## Ta2MnCuPt12 [#139]
r²SCAN results
formation enthalpy: -0.6 eV atom⁻¹

## Rh2Au3Zn4 [#164]
HSE06 results
remark: doubtful: it includes the strain energy of another functional's geometry
formation enthalpy: -0.4 eV atom⁻¹

## V2Mo5 [#12]
vdW-DF3-opt1 results
remark: doubtful: it includes the strain energy of another functional's geometry
formation enthalpy: -0.1 eV atom⁻¹

## Gd2Pd6In [#164]
HSE06 results
formation enthalpy: -0.9 eV atom⁻¹

## Cu5AgSn2Sb2 [#6]
HSE06 results
formation enthalpy: 0.1 eV atom⁻¹

## Ru2RhAl3 [#123]
HSE06 results
remark: doubtful: it includes the strain energy of another functional's geometry
formation enthalpy: -1.0 eV atom⁻¹

## MgScZn3 [#63]
PBEsol results
formation enthalpy: -0.3 eV atom⁻¹

## KClF6 [R-3]
PBEsol results
formation enthalpy: -1.3 eV atom⁻¹